formula & case & method & remark & result \\
\hline
the aqueous cleavage of the Si-N bond of Si(NH2)F2-NHSiH3 (a cluster model of silicon nitride) by H3PO4 with H3O⁺ & 3 further explicit waters, etchant at 1 mol/L, its parts already together, associative path & ωB97M-V/C-PCM//B3LYP-D4 & this method missed its lab check; in ωB97M-V/SMD it lies below a neighboring minimum, so is no barrier from that side & Gibbs free energy of the fourth transition state (H transfer) relative to the separated reactants at 25 °C -67.9 kJ/mol \\
aqueous Si-O bond scission in Si(NH$_{2}$)$_{2}$(OH)-OSiH$_{3}$, a silicon oxynitride cluster, by HF in the presence of H$_{3}$PO$_{4}$ & associative route in 1 M pre-associated etchant with 3 extra explicit solvent waters & ωB97M-V/C-PCM//B3LYP-D4 & this method missed its lab check; in ωB97M-V/SMD it lies below a neighboring minimum, so is no barrier from that side & Gibbs free energy of the fourth transition state (H transfer) relative to the separated reactants at 25 °C -65.6 kJ/mol; relative Gibbs energy of TS5 (H transfer, 25 °C, separated reactants = 0) -60.7 kJ/mol \\
aqueous cleavage of the Si-Si bond of Si(OSiH3)2(SiH3)-SiH3 (a cluster model of silicon under its native oxide) by F⁻ & associative attack at 1 molar etchant, with 3 more water molecules included explicitly & LC-ωPBE-D3(BJ)/SMD//B3LYP-D4 & this method missed its lab check; in ωB97M-V/SMD it lies below a neighboring minimum, so is no barrier from that side & Gibbs free energy of the fourth transition state (H transfer) relative to the separated reactants at 25 °C 72.6 kJ/mol \\
HF attack on a Ge(OH)F$_{2}$-OSiH$_{3}$ cluster representing oxidized SiGe with Ge–O bond rupture in aqueous medium & associative attack at 1 molar etchant, with 3 more water molecules included explicitly & ωB97M-V/SMD//B3LYP-D4 & this method missed its lab check & fourth transition-state free energy with respect to infinitely separated reactants (germanium–oxygen bond cleavage, 25 °C) 6.9 kJ/mol; relative Gibbs energy of the post-reaction complex (25 °C, separated reactants as zero) -5.5 kJ/mol \\
the aqueous cleavage of the Zr-O bond of Zr(OH)3-OZr(OH)3 (a cluster model of ZrO2) by H2SO4 & 3 further explicit waters, etchant at 1 mol/L, its parts already together, a path on which the metal first binds the new group & r²SCAN-D4/SMD//B3LYP-D4 & this method missed its lab check; includes the metal's uptake of water; the metal may hold too few waters; forms with a further bridge, which can be much lower, were left out & fourth transition-state free energy with respect to infinitely separated reactants (zirconium–oxygen bond cleavage, 25 °C) -98.5 kJ/mol \\
aqueous Si-B bond cleavage of SiF$_{3}$-BH$_{3}$⁻ (boron-doped silicon cluster model) by OH⁻ & associative attack at 1 molar etchant, with 3 more water molecules included explicitly & LC-ωPBE-D3(BJ)/SMD//B3LYP-D4 & this method missed its lab check; in ωB97M-V/SMD it lies below a neighboring minimum, so is no barrier from that side; continuum solvation is poor at so high a charge & fourth transition-state free energy with respect to infinitely separated reactants (silicon–boron bond cleavage, 25 °C) 8.4 kJ/mol \\
hydrolysis of the Si–N bond in the silicon nitride cluster model SiF$_{3}$-N(SiH$_{3}$)$_{2}$ by water in aqueous solution & neat H₂O, associative path, 4 added explicit H₂O & ωB97M-V/C-PCM//B3LYP-D4 & this method missed its lab check & fourth transition-state free energy with respect to infinitely separated reactants (silicon–nitrogen bond cleavage, 25 °C) 19.4 kJ/mol; relative Gibbs energy of the post-reaction complex (25 °C, separated reactants as zero) -11.6 kJ/mol \\
reaction of Si(NH$_{2}$)F$_{2}$-N(SiH$_{3}$)$_{2}$ (cluster model of silicon nitride) with HO$_{2}$⁻ in water that cleaves the Si-N bond of the cluster while leaving the O-O bond of HO$_{2}$⁻ intact & associative attack at 1 molar etchant, with 3 more water molecules included explicitly & ωB97M-V/SMD//B3LYP-D4 & this method missed its lab check; in ωB97M-V/SMD it lies below a neighboring minimum, so is no barrier from that side & free energy of TS4 (2 hydrogen transfers) relative to the isolated reactants at 25 °C -7.3 kJ/mol \\